Calculated properties

1. Mo (110)/MgTiO₃ (0001): r²SCAN+rVV10 with HSE06 band edges n-type SBH 0.521 eV
2. tetragonal Nb₄O₅ (100) contact to orthorhombic Si₂N₂O (110): r²SCAN+rVV10 with HSE06 band edges (remark: this method failed a lab check: a barrier's change between two metals on one substrate) n-type SBH 3.46 eV, p-type SBH 3.19 eV
3. C2/m CuAl(10-1) on Fm-3m SrO(100): r²SCAN+rVV10 with HSE06 band edges (remark: this method failed a lab check: a barrier's change between two metals on one substrate) n-type SBH 1.32 eV, p-type SBH 3.45 eV
4. Ru contact on BeTe (001): r²SCAN with HSE06 band edges (remark: this method failed a lab check: a barrier's change between two contacts on one III–V crystal; this method failed a lab check: a barrier's change between two nitrides or other such compounds on Si or Ge) n-type SBH 2.04 eV, p-type SBH 0.365 eV
5. orthorhombic SrSn (111) contact to sulvanite-type Cu₃VSe₄ (110): r²SCAN+rVV10 with HSE06 band edges (remark: this method failed a lab check: a barrier's change between two metals on one substrate) n-type SBH 0.363 eV, p-type SBH 1.33 eV
6. Yb₃Ge₅ contact on GaAs (001): r²SCAN with HSE06 band edges (remark: this method failed a lab check: a barrier's change between two contacts on one III–V crystal; this method failed a lab check: a barrier's change between two nitrides or other such compounds on Si or Ge) n-type SBH 0.214 eV, p-type SBH 1.01 eV
7. orthorhombic ScGe (010) contact to cubic GaAs (110): r²SCAN+rVV10 with HSE06 band edges (remark: this method failed a lab check: a barrier's change between two metals on one substrate) n-type SBH 0.870 eV, p-type SBH 0.436 eV
8. Fm-3m Co2MnGe(100) on Fm-3m MnSe(100): r²SCAN+rVV10 with HSE06 band edges (remark: this method failed a lab check: a barrier's change between two metals on one substrate) n-type SBH 0.605 eV, p-type SBH 1.59 eV
9. hexagonal Mg (0001) contact to half-Heusler YPtSb (110): r²SCAN+rVV10 with HSE06 band edges (remark: this method failed a lab check: a barrier's change between two metals on one substrate) n-type SBH 0.620 eV, p-type SBH 0.0225 eV
10. orthorhombic PtSi (100) contact to orthorhombic Na₂PtO₂ (011): r²SCAN+rVV10 with HSE06 band edges (remark: this method failed a lab check: a barrier's change between two metals on one substrate) n-type SBH 1.73 eV, p-type SBH 1.46 eV
11. orthorhombic PdGe (011) contact to monoclinic As₂Te₃ (001): r²SCAN+rVV10 with HSE06 band edges (remark: this method failed a lab check: a barrier's change between two metals on one substrate) n-type SBH 0.129 eV, p-type SBH 0.536 eV
12. tetragonal NbPd₃ (001) contact to tetragonal Cu₂CdGeSe₄ (001): r²SCAN+rVV10 with HSE06 band edges (remark: this method failed a lab check: a barrier's change between two metals on one substrate) n-type SBH 0.436 eV, p-type SBH 0.392 eV
13. P42/mnm IrO2(110) on C2/m Lu2Si2O7(010), fit 2: r²SCAN+rVV10 with HSE06 band edges (remark: this method failed a lab check: a barrier's change between two metals on one substrate) n-type SBH 5.01 eV, p-type SBH 1.71 eV
14. FeB-type ZrGe (001) contact to trigonal InSiTe₃ (0001): r²SCAN+rVV10 with HSE06 band edges (remark: this method failed a lab check: a barrier's change between two metals on one substrate) n-type SBH 0.0336 eV, p-type SBH 0.840 eV
15. face-centered cubic Pt (111) contact to α-NaFeO2-type KBiS₂ (10-14): r²SCAN+rVV10 with HSE06 band edges (remark: this method failed a lab check: a barrier's change between two metals on one substrate) n-type SBH 0.0586 eV, p-type SBH 1.63 eV
16. rhombohedral PdCoO₂ (01-12) contact to orthorhombic OsAs₂ (001): r²SCAN+rVV10 with HSE06 band edges (remark: this method failed a lab check: a barrier's change between two metals on one substrate) n-type SBH 0.880 eV, p-type SBH 0.374 eV
17. Ni (111)/LiGaO₂ (010): r²SCAN+rVV10 with HSE06 band edges n-type SBH 1.69 eV
18. Cu3Au-type NbIr₃ (110) contact to monoclinic Cu₂GeSe₃ (010): r²SCAN+rVV10 with HSE06 band edges (remark: this method failed a lab check: a barrier's change between two metals on one substrate) n-type SBH -0.0225 eV, p-type SBH 0.506 eV
19. face-centered cubic Ag (110) contact to cubic antiperovskite Sr₃BiN (110): r²SCAN+rVV10 with HSE06 band edges (remark: this method failed a lab check: a barrier's change between two metals on one substrate) n-type SBH 0.440 eV
20. Pbam Ru5Si3(010) on I-42d MgSiAs2(110): r²SCAN+rVV10 with HSE06 band edges (remark: this method failed a lab check: a barrier's change between two metals on one substrate) n-type SBH 0.719 eV, p-type SBH 1.04 eV
21. hexagonal MgB₂ (10-11) contact to orthorhombic Ca₂SnO₄ (111): r²SCAN+rVV10 with HSE06 band edges (remark: this method failed a lab check: a barrier's change between two metals on one substrate) n-type SBH 0.915 eV, p-type SBH 3.56 eV
22. face-centered cubic Au (100) contact to cubic LiI (100), lattice match 2: r²SCAN+rVV10 with HSE06 band edges (remark: this method failed a lab check: a barrier's change between two metals on one substrate) n-type SBH 2.90 eV, p-type SBH 2.07 eV
23. face-centered cubic Au (100) contact to orthorhombic Ba₂PdF₆ (100): r²SCAN+rVV10 with HSE06 band edges (remark: this method failed a lab check: a barrier's change between two metals on one substrate) n-type SBH 1.01 eV, p-type SBH 3.01 eV
24. Fm-3m Al(100) on Pnna GeAsSe(001): r²SCAN+rVV10 with HSE06 band edges (remark: this method failed a lab check: a barrier's change between two metals on one substrate) n-type SBH 1.10 eV, p-type SBH 1.18 eV